DFT results

formula & space group & functional & result \\
\hline
orthorhombic LaNaO2 & Pmmn, #59 & HSE & calculated lowest direct bandgap 5.06 eV \\
CaF2-type UN2 & - & GGA-PBE & magnetization M 0.00 Bohr magnetons per atom \\